{"compound": "orthorhombic Co2Ni4P3", "space_group": "No. 38", "method": "LAK", "remark": "doubtful: it includes the strain energy of another functional's geometry", "ΔEf [eV atom⁻¹]": -0.35}
{"compound": "monoclinic TaMoS4", "space_group": "No. 8", "system": "sheet, 1L nanosheet", "method": "PET-MAD-S 1.6 (machine-learned potential)", "remark": "doubtful: it includes the strain energy of another functional's geometry", "ΔEf [eV atom⁻¹]": -1.10}